Computed values

When Ta2VNb3C6 (space group C2/m, no. 12) (under biaxial strain of +2.25% in the (100) plane) is calculated with PET-OMAD-S (machine-learned potential), the energy relative to the unstrained cell is 20.02 meV/atom and the mean in-plane stress, positive in tension is 12.85 GPa.
We ran GGA-PBE on Pb2Sn2S3Se (space group R3m) (+3.6% shear strain between [0001] and [1-100]) and found that its energy relative to the unstrained cell is 2.793 meV/atom and its shear stress is 1.009 GPa.
We ran r2SCAN+D3(BJ) on ordered In0.75Ga0.25Se0.75S0.25 (space group P3m1, no. 156) (under biaxial strain of -2% in the (0001) plane) and found that its energy relative to the unstrained cell is 6.964 meV/atom and its mean in-plane stress, positive in tension is -2.088 GPa.
When Bi2Te3 (dibismuth tritelluride) (space group R-3m, no. 166) (under biaxial strain of +1.2% in the (0001) plane) is calculated with PBE+D3(BJ), the energy relative to the unstrained cell is 1.888 meV/atom and the mean in-plane stress, positive in tension is 0.734 GPa.
When wurtzite GaN (space group P63mc) (+3% biaxial strain in the (11-20) plane) is calculated with DFT-LDA, the energy relative to the unstrained cell is 24.76 meV/atom and the mean in-plane stress, positive in tension is 11.76 GPa.
We ran MACE-MPA-0 (machine-learned potential) on ordered RuGe0.25Si0.75 (space group R3, no. 146) ([0001] axis strained uniaxially by +4.5%) and found that its energy relative to the unstrained cell is 23.16 meV/atom and its uniaxial stress, positive in tension is 11.37 GPa.
When high quartz (silicon(IV) oxide) ([1-100] axis strained uniaxially by +0.75%) is calculated with BKS (force field), the energy relative to the unstrained cell is 0.326 meV/atom and the uniaxial stress, positive in tension is 1.018 GPa.
When orthorhombic CaCl2 (space group Pnnm) (-2% biaxial strain in the (100) plane) is calculated with MACE-MPA-0 (machine-learned potential) (remark: doubtful), the energy relative to the unstrained cell is 1.917 meV/atom and the mean in-plane stress, positive in tension is -0.531 GPa.
We ran DFT-LDA on LiSbO2 (space group P4mm) (+0.8% uniaxial strain along [110]) and found that its energy relative to the unstrained cell is 0.540 meV/atom and its uniaxial stress, positive in tension is 1.447 GPa.
When BiSb3S2Te4 (space group R3m, no. 160) (under biaxial strain of +1.2% in the (001) plane) is calculated with PET-OMat-S+D3(BJ) (machine-learned potential), the energy relative to the unstrained cell is 1.737 meV/atom and the mean in-plane stress, positive in tension is 0.784 GPa.
We ran rev-vdW-DF2 on ordered Zr0.5Ti0.5S1.5Se0.5 (space group P3m1, no. 156) (sheared by +3.6% between the [1-100] and [0001] axes) and found that its energy relative to the unstrained cell is 1.084 meV/atom and its shear stress is 0.472 GPa.
When Fe2Co5 (space group I4/mmm, no. 139) (under biaxial strain of -1% in the (001) plane) is calculated with PET-OMat-S (machine-learned potential), the energy relative to the unstrained cell is 1.153 meV/atom and the mean in-plane stress, positive in tension is -1.777 GPa.
When NaTaN2 (space group R-3m, no. 166) (under biaxial strain of +1.5% in the (0001) plane) is calculated with r2SCAN meta-GGA, the energy relative to the unstrained cell is 8.431 meV/atom and the mean in-plane stress, positive in tension is 7.405 GPa.
We ran SevenNet-0 (machine-learned potential) on NaCl-type terbium monoarsenide (under biaxial strain of -2.25% in the (001) plane) and found that its energy relative to the unstrained cell is 14.06 meV/atom and its mean in-plane stress, positive in tension is -4.276 GPa.
When ordered In0.5Ga0.5P (space group P3m1, no. 156) ([11-20] axis strained uniaxially by +1%) is calculated with GGA-PBEsol, the energy relative to the unstrained cell is 0.717 meV/atom and the uniaxial stress, positive in tension is 1.022 GPa.
When WAl5 (space group P6322, no. 182) (+1.6% axial strain along [0001] at fixed cross-section) is calculated with PET-MAD-S 1.6 (machine-learned potential), the energy relative to the unstrained cell is 3.047 meV/atom and the uniaxial stress, positive in tension is 4.042 GPa.
We ran PET-OMat-S (machine-learned potential) on HfNb3N4 (space group Imm2, no. 44) (under biaxial strain of +2% in the (100) plane) and found that its energy relative to the unstrained cell is 15.74 meV/atom and its mean in-plane stress, positive in tension is 11.00 GPa.
We ran PET-OMAD-S (machine-learned potential) on LuZn3PAs2 (space group P-6m2) (+1% uniaxial strain along [0001], other dimensions held) and found that its energy relative to the unstrained cell is 1.253 meV/atom and its uniaxial stress, positive in tension is 1.596 GPa.
We ran PET-OMat-S (machine-learned potential) on TiVO4 (space group Pnc2) (-1% uniaxial strain along [001]) and found that its energy relative to the unstrained cell is 0.640 meV/atom and its uniaxial stress, positive in tension is -2.022 GPa.
We ran SevenNet-l3i5 (machine-learned potential) on Al2AsSb (space group P-4m2) (+2% biaxial strain in the (001) plane) and found that its energy relative to the unstrained cell is 4.722 meV/atom and its mean in-plane stress, positive in tension is 1.363 GPa.
We ran GGA-PBE on monoclinic zinc tungsten oxide (+2% axial strain along [010] at fixed cross-section) and found that its energy relative to the unstrained cell is 1.981 meV/atom and its uniaxial stress, positive in tension is 3.021 GPa.
When cristobalite-type BPO4 (space group I-4) (-2% biaxial strain in the (001) plane) is calculated with PBE+D3(BJ), the energy relative to the unstrained cell is 2.319 meV/atom and the mean in-plane stress, positive in tension is -1.725 GPa.
When Cu3TeS3Cl (space group R3m, no. 160) (under biaxial strain of +1% in the (11-20) plane) is calculated with SevenNet-0 (machine-learned potential), the energy relative to the unstrained cell is 0.713 meV/atom and the mean in-plane stress, positive in tension is 0.589 GPa.
We ran r2SCAN meta-GGA on zinc-blende InSb (space group F-43m) (+3% biaxial strain in the (001) plane) and found that its energy relative to the unstrained cell is 11.16 meV/atom and its mean in-plane stress, positive in tension is 1.656 GPa.
We ran SevenNet-0 (machine-learned potential) on a free-standing 2D crystal of InTe (indium(II) telluride) (uniaxial ΔL/L_0 = +0.5% along the in-plane direction orthogonal to a shortest lattice vector) and found that its energy relative to the unstrained cell is 0.091 meV/atom and its uniaxial stress, positive in tension is 0.137 N/m.
When La3NbO7 (space group Cmcm) (-1.2% biaxial strain in the (001) plane) is calculated with PET-OMat-S (machine-learned potential), the energy relative to the unstrained cell is 3.182 meV/atom and the mean in-plane stress, positive in tension is -2.834 GPa.
We ran MACE-MPA-0 (machine-learned potential) on Fe5ZnO8 (space group F-43m, no. 216) ([111] axis strained uniaxially by +1%) (remark: not the ground state) and found that its energy relative to the unstrained cell is 0.708 meV/atom and its uniaxial stress, positive in tension is 1.985 GPa.
We ran PET-MAD-S 1.6 (machine-learned potential) on YInN2 (space group P4/mmm, no. 123) ([110] axis strained uniaxially by -1%) and found that its energy relative to the unstrained cell is 1.084 meV/atom and its uniaxial stress, positive in tension is -2.601 GPa.
When Na2TiWO6 (space group R3, no. 146) ([11-20] axis strained uniaxially by -1%) is calculated with GGA-PBE, the energy relative to the unstrained cell is 0.520 meV/atom and the uniaxial stress, positive in tension is -1.413 GPa.
We ran GGA-PBE on rock-salt PbTe (space group Fm-3m) (-1.5% uniaxial strain along [111]) and found that its energy relative to the unstrained cell is 0.929 meV/atom and its uniaxial stress, positive in tension is -0.556 GPa.
When BaTiO3 (barium titanium oxide) (space group Amm2, no. 38) ([100] axis strained uniaxially by +4.5%) is calculated with rigid-ion Morse (force field) (remark: doubtful), the energy relative to the unstrained cell is 9.448 meV/atom and the uniaxial stress, positive in tension is 5.050 GPa.
We ran GGA-PBEsol on ordered Sn0.5Ge0.5O2 (space group Cmmm, no. 65) (sheared by +2.25% between the [100] and [001] axes) and found that its energy relative to the unstrained cell is 2.493 meV/atom and its shear stress is 3.289 GPa.